Computed values

formula & case & method & remark & 0 K thermochemical threshold energy [eV] \\
\hline
Fe(CO)2⁺ formation from gas-phase FeCl(CO)2 (e⁻ + FeCl(CO)2 → Fe(CO)2⁺ + Cl + 2e⁻) & - & CCSD(T)//ωB97X-D3(BJ) & not checked against measurements; a ground state's spin is unsure & 10.64 \\
gas-phase dissociative ionization e⁻ + CuCl(CNMe) → CuCl + CNMe⁺ + 2 e⁻ & CNMe: methyl isocyanide & B2GP-PLYP-D3(BJ)//ωB97X-D3(BJ) & not checked against measurements & 13.69 \\
dissociative electron attachment to gas-phase WCl2(OH) yielding Cl⁻ and WCl(OH) & - & r²SCAN-D4//ωB97X-D3(BJ) & not checked against measurements; a ground state's spin is unsure & 1.18 \\
the gas-phase dissociative electron attachment e⁻ + SrCp2 → SrCp + Cp⁻ & - & B2GP-PLYP-D3(BJ)//ωB97X-D3(BJ) & not checked against measurements & 2.09 \\
electron-induced cleavage of a free Co(CO)(NO)(PH3) molecule into neutral Co(NO)(PH3), the CO⁺ fragment ion and 2 outgoing electrons & - & r²SCAN-D4//ωB97X-D3(BJ) & not checked against measurements & 15.97 \\
dissociative electron attachment to gas-phase TeOCl2 yielding Cl⁻ and TeOCl & - & CCSD(T)//ωB97X-D3(BJ) & not checked against measurements & -0.88 \\
the gas-phase dissociative electron attachment e⁻ + SnH(NH2)2 → Sn(NH2)2⁻ + H & - & PBE0-D3(BJ)//ωB97X-D3(BJ) & not checked against measurements & 0.93 \\
fragmentation of gaseous HCNH into NH and CH⁻ upon electron capture & parent molecule: iminomethyl radical & B2GP-PLYP-D3(BJ)//ωB97X-D3(BJ) & not checked against measurements & 5.77 \\
dissociative electron attachment to gas-phase C2F3Br yielding F⁻ and CF2CBr & parent molecule: bromotrifluoroethylene & ωB97M-V//ωB97X-D3(BJ) & not checked against measurements & 1.73 \\
the gas-phase ion-pair formation e⁻ + GaF3(PMe3) → GaF3⁻ + PMe3⁺ + e⁻ & - & r²SCAN-D4//ωB97X-D3(BJ) & not checked against measurements & 7.35 \\
ZnCl⁻ formation through loss of neutral GeH3 in DEA to gaseous Zn(GeH3)Cl & - & CCSD(T)//ωB97X-D3(BJ) & not checked against measurements & 0.90 \\
gas-phase dissociative ionization e⁻ + SnMe2(NH2)2 → SnMe(NH2)2 + CH3⁺ + 2 e⁻ & - & r²SCAN-D4//ωB97X-D3(BJ) & not checked against measurements & 12.63 \\
gas-phase ion-pair dissociation e⁻ + AlFBr → AlF⁺ + Br⁻ + e⁻ & - & r²SCAN-D4//ωB97X-D3(BJ) & not checked against measurements & 8.67 \\
gas-phase ion-pair formation e⁻ + SiCpH → SiCp⁺ + H⁻ + e⁻ & - & PBE0-D3(BJ)//ωB97X-D3(BJ) & not checked against measurements & 7.38 \\
gas-phase dissociative electron attachment e⁻ + AlMe(OMe)2 → Al(OMe)2 + CH3⁻ & - & B2GP-PLYP-D3(BJ)//ωB97X-D3(BJ) & not checked against measurements & 3.56 \\
gas-phase electron-impact dissociative ionization InH(NH3) + e⁻ → H⁺ + In(NH3) + 2e⁻ & - & r²SCAN-D4//ωB97X-D3(BJ) & not checked against measurements & 16.12 \\
gas-phase ion-pair formation e⁻ + SnMe → Sn⁺ + CH3⁻ + e⁻ & - & PBE0-D3(BJ)//ωB97X-D3(BJ) & not checked against measurements & 9.45 \\
gas-phase dissociative electron attachment e⁻ + MeSH → CH2SH⁻ + H & parent molecule: methanethiol & r²SCAN-D4//ωB97X-D3(BJ) & not checked against measurements & 3.39 \\
the gas-phase dissociative ionization e⁻ + IrOCl → IrCl⁺ + O + 2 e⁻ & - & ωB97M-V//ωB97X-D3(BJ) & not checked against measurements; unsure, as CCSD(T) disagrees & 13.95 \\
gas-phase dissociative electron attachment e⁻ + PMe2(NEt2) → PMe2⁻ + NEt2 & - & PBE0-D3(BJ)//ωB97X-D3(BJ) & not checked against measurements & 2.29 \\
gas-phase dissociative electron attachment e⁻ + AlMe(NEt2) → Al(NEt2) + CH3⁻ & - & r²SCAN-D4//ωB97X-D3(BJ) & not checked against measurements & 1.89 \\
gas-phase electron-impact dissociative ionization SOCl2 + e⁻ → O⁺ + SCl2 + 2e⁻ & - & B2GP-PLYP-D3(BJ)//ωB97X-D3(BJ) & not checked against measurements & 17.97 \\
gas-phase dissociative ionization e⁻ + MeCpH → C6H7⁺ (SMILES [CH2]C1=CC=CC1) + H + 2 e⁻ & parent molecule: 1-methylcyclopentadiene & ωB97M-V//ωB97X-D3(BJ) & - & 10.37 \\
gas-phase electron-impact dissociative ionization SiF(NCO) + e⁻ → F⁺ + Si(NCO) + 2e⁻ & - & PBE0-D3(BJ)//ωB97X-D3(BJ) & not checked against measurements & 23.54 \\
gas-phase dissociative ionization e⁻ + TiCl3(StBu) → TiCl3 + StBu⁺ (rearranged) + 2 e⁻ & - & PBE0-D3(BJ)//ωB97X-D3(BJ) & not checked against measurements & 9.01 \\
gas-phase ion-pair formation e⁻ + TiCl(OMe)2 → TiCl(OMe)⁺ + OCH3⁻ + e⁻ & - & B2GP-PLYP-D3(BJ)//ωB97X-D3(BJ) & not checked against measurements & 10.26 \\
ion-pair production in the gas phase (e + [InCl3]2 → InCl3⁺ + InCl3⁻ + e) & - & r²SCAN-D4//ωB97X-D3(BJ) & not checked against measurements & 9.56 \\
gas-phase ion-pair formation e⁻ + In(OMe)2 → In(OMe)⁺ + OCH3⁻ + e⁻ & - & B2GP-PLYP-D3(BJ)//ωB97X-D3(BJ) & not checked against measurements & 7.93 \\
AlH⁻ formation through loss of neutral H2O in DEA to gaseous AlH(OH2) & - & r²SCAN-D4//ωB97X-D3(BJ) & not checked against measurements; a structure keeps a stray imaginary mode & 0.01 \\
gas-phase ion-pair formation e⁻ + Ru(CO)4(NCMe) → Ru(CO)4⁻ + MeCN⁺ + e⁻ & NCMe: acetonitrile & B2GP-PLYP-D3(BJ)//ωB97X-D3(BJ) & not checked against measurements & 11.03 \\
breakup of a free Y(NH2) molecule into atomic yttrium and NH2⁻ on electron capture & - & CCSD(T)//ωB97X-D3(BJ) & not checked against measurements; an atom's spin-orbit lowering may be too small & 3.64 \\
gas-phase ion-pair dissociation e⁻ + OCH2CF3 → CF3CHO⁺ + H⁻ + e⁻ & parent molecule: 2,2,2-trifluoroethoxyl radical & B2GP-PLYP-D3(BJ)//ωB97X-D3(BJ) & not checked against measurements & 11.56 \\